Simulation summary

Calculations on the elementary step Ti(CH3)Cl3* + H* → TiCl3* + CH4* on Si/Ti-terminated Ti5Si3(0001) with RPBE//rev-vdW-DF2 (remark: this method puts whole depositions too far uphill; the program warned about an electronic state) yield an energy change of the surface reaction, each species adsorbed on its own of -0.27 eV.
With rev-vdW-DF2, we obtain for the reaction acac* + N2H4* → Hacac* + NH2NH* on Ir(100) (Hacac: acetylacetone (enol), acac: acetylacetonate) (remark: the barrier may be too low, as DFT didn't follow the whole path) a transition-state N–H bond length for the bond being broken of 1.39 angstrom, a TS O···H distance (bond formation) of 1.15 angstrom, a ν_imag of the transition state (magnitude, slab frozen) of 586 1/cm, a net Bader charge of the adsorbate at the transition state of -0.35 e and an E_ZPE(TS) − E_ZPE(IS) of -0.12 eV.
With r2SCAN meta-GGA, we obtain for PtSi (Pnma) (MnP-type structure, axes b < a < c, in tension along [001], other stresses relaxed) (remark: in r2SCAN the structure is unstable, or nearly so, even before it's strained) a lateral strain normal to both the tensile axis and [100] at 1% elongation of -0.4 %, a lateral strain normal to both the tensile axis and [100] at 2.5% elongation of -1.1 %, a lateral strain normal to both the tensile axis and [100] at 5% elongation of -2.0 %, a lateral strain normal to both the tensile axis and [100] at 7.5% elongation of -2.9 %, a lateral strain normal to both the tensile axis and [100] at 10% elongation of -3.7 % and a lateral strain normal to both the tensile axis and [100] at 11.2% elongation of -4.1 %.
Calculations on the band of the O-C stretch of CH3 bonded to O (the 3rd highest in wavenumber of 3 such; one mode per cell) at the reacting site before the step O-Hf(OMe)3* + H2S → O-Hf(OMe)2(SH)* + MeOH (earlier: Hf(OMe)4 monomer binds at O-H and loses OMe as MeOH) on α-cristobalite SiO2(101) with a single-silanol density of 4.9 nm⁻² (1.6 nm² supercell) with DFT (PBEsol) (remark: not checked against measurements) yield an infrared intensity per cell for polarization perpendicular to the surface of 7.2 km/mol.